{"formula": "orthorhombic Sr₂CdS₃ (strontium cadmium sulfide)", "sg": "Immm, No. 71", "xc": "r²SCAN", "ρ_calc [g/cm3]": 4.231, "mean nearest-neighbour distance [angstrom]": 2.848, "cell parameter a [angstrom]": 4.127, "b-axis length [angstrom]": 5.941, "c [angstrom]": 12.29, "⟨d⟩ from the S site to its 6 NNs [angstrom]": 2.931}
{"formula": "Pt4Hg", "sg": "R-3m", "xc": "PET-OMAD-S (machine-learned potential)", "lowest zone-centre optic mode frequency (negative when imaginary) [cm⁻¹]": 36.07}
{"formula": "monoclinic In₂S₄Te", "sg": "C2/m, No. 12", "case": "-0.75% biaxial strain in the (001) plane", "xc": "LDA", "lowest zone-centre optic mode frequency (negative when imaginary) [cm⁻¹]": 41.89}
{"formula": "orthorhombic Au₃SnBi₂ intermetallic", "sg": "Fmmm, No. 69", "xc": "HISS", "calculated band gap Eg [eV]": 0.0}